Computed values

With r2SCAN, we obtain for a substitutional Mg impurity at the Ag site in tetragonal CuAg2SbSe4 (I-42m, tetragonal) (1 out of 8) a unit-cell parameter a of 5.805 Å, a cell parameter along the c axis of 12.30 Å, a ⟨d⟩ from the doped site to its 4 NNs of 2.592 Å and a relative change in volume per atom of 0.526 %. With r2SCAN, we obtain for a substitutional As impurity at the Se site (next to 2 Hg and 2 Zn) in orthorhombic Zn2Hg2CdSe5 (F222, orthorhombic) (1 out of 15) a unit-cell parameter a of 5.900 Å, a unit cell dimension b of 5.894 Å, a cell parameter along the c axis of 30.40 Å, a ⟨d⟩ from the doped site to its 4 NNs of 2.484 Å and a relative change in volume per atom of -0.304 %. With r2SCAN, we obtain for a substitutional Ge impurity at the Si site (site 1 of 6) in triclinic PtSi3As2 (P1, triclinic) (1 out of 18) a unit-cell parameter a of 4.992 Å, a unit cell dimension b of 5.684 Å, a cell parameter along the c axis of 8.345 Å, a ⟨d⟩ from the doped site to its 4 NNs of 2.424 Å and a relative change in volume per atom of 0.511 %. With r2SCAN, we obtain for a substitutional Sn impurity at the Sb site in orthorhombic Nb2HfSb (Cmcm, orthorhombic) (5.56% Sn substitution) a unit-cell parameter a of 4.378 Å, a unit cell dimension b of 20.25 Å, a cell parameter along the c axis of 3.621 Å, a ⟨d⟩ from the doped site to its 9 NNs of 2.923 Å and a relative change in volume per atom of 0.037 %. With HSE06, we obtain for orthorhombic Au2KRbS2 (Amm2, orthorhombic) a unit-cell parameter a of 6.965 Å, a unit cell dimension b of 6.554 Å and a cell parameter along the c axis of 8.008 Å. Calculations on a substitutional Pb impurity at the Bi site in triclinic MnBi2Pd3O8 (P-1, triclinic) (1 out of 4) with r2SCAN yield a unit-cell parameter a of 5.574 Å, a unit cell dimension b of 5.903 Å, a cell parameter along the c axis of 6.534 Å, a ⟨d⟩ from the doped site to its 7 NNs of 2.572 Å and a relative change in volume per atom of -0.113 %. With r2SCAN, we obtain for tetragonal AlBaGeF (P4/nmm, tetragonal) a unit-cell parameter a of 4.234 Å and a cell parameter along the c axis of 9.859 Å. Calculations on trigonal Hf3S4Te2 (P3m1, trigonal) with r2SCAN+D3(BJ) yield a unit-cell parameter a of 3.730 Å and a cell parameter along the c axis of 18.68 Å. With r2SCAN, we obtain for a substitutional vanadium impurity at the Al site (next to 9 Al and 3 Mn) in rhombohedral Al8Mn5 (1 out of 16) (remark: doubtful) a unit-cell parameter a of 12.93 Å, a cell parameter along the c axis of 7.757 Å, a ⟨d⟩ from the doped site to its 12 NNs of 2.640 Å and a relative change in volume per atom of 0.476 %. Calculations on orthorhombic Mo5V6Ti (Cmmm, orthorhombic) with r2SCAN yield a unit-cell parameter a of 4.321 Å, a unit cell dimension b of 13.04 Å, a cell parameter along the c axis of 6.126 Å, a density of 8.015 g cm⁻³, a nearest-neighbor distance averaged over all atoms of 2.633 Å and a minimum interatomic distance of 2.623 Å. Calculations on a slab cut parallel to the (10-10) plane of Au6Ca2Sb (approximately 11 Å thick, indexed in the unit cell of the ordered structure) with PBEsol yield a unit-cell parameter a of 5.460 Å, a unit cell dimension b of 6.350 Å, a nearest-neighbor distance averaged over all atoms of 2.791 Å and a thickness d from the bottommost to the topmost atom of 9.371 Å. Calculations on In substituting for Sb in Zr6RhSb2 (P31m) (1 in 6) with r2SCAN yield a unit-cell parameter a of 7.918 Å, a cell parameter along the c axis of 3.615 Å, a ⟨d⟩ from the doped site to its 9 NNs of 3.039 Å and a relative change in volume per atom of 0.177 %.